Compound & Space group & Method & Lattice constant a [Å] & Lattice constant c [Å] & Density [g/cm³] & Mean distance to the nearest neighbour [Å] & Shortest distance from Hf to its first shell of neighbours [Å] & Longest distance from Hf to its first shell of neighbours [Å] \\
\hline
Pd$_{2}$TiHf$_{3}$ & P4mm, No. 99 & DFT-r2SCAN & 3.223 & 10.66 & 11.94 & 2.831 & 2.858 & 3.493 \\